compound; symmetry; system; functional; remark; result; observed
HfTiZr₂O₈; C222; neutral oxygen monovacancy (V_O) (next to 1 Hf, 1 Ti and 1 Zr), 36-atom supercell, referenced to the pure elements; r²SCAN+D3(BJ)-ATM; doubtful: it includes the strain energy of another functional's geometry; formation energy 6.37 eV; -
As₂Te₃; C2/m; neutral arsenic-on-tellurium antisite defect (As_Te) (site 3 of 3), cell size N_atoms = 30; LDA; -; calculated maximum gap around the Fermi energy 0.218 eV; undoped As2Te3 (C2/m): band gap = 1.0 eV (298 K)
Li₄Zn₄AsP₃; P4̄3m; -; LDA; doubtful; "one-third of the trace of the high-frequency dielectric tensor 10.49; directionally averaged long-wavelength refractive index 3.238"; -
RuCuAl₄(112̄0) slab; R3̄m; t_film = 6.2 Å; PET-MAD-S 1.6 (machine-learned potential); -; surface formation energy 1.43 J/m^2; -
TiGeSi(001) slab; P2/c; t_film = 6.5 Å; PBEsol; -; surface formation energy 1.92 J/m^2; -
corundum-type Ti₂O₃(0001) slab; -; t_film = 9.3 Å; PBEsol; -; work function 3.20 eV; Ti2O3 (R-3c): work function = 3.9 eV (single crystal, (10-12) face, UHV cleaved)
Na₂PtH₆; Fm3̄m; -; LDA; doubtful: it includes the strain energy of another functional's geometry; formation energy -0.50 eV/atom; -
Sn3Se4S2; P-1; -; PBE+D3(BJ); -; calculated bandgap energy 0.57 eV; -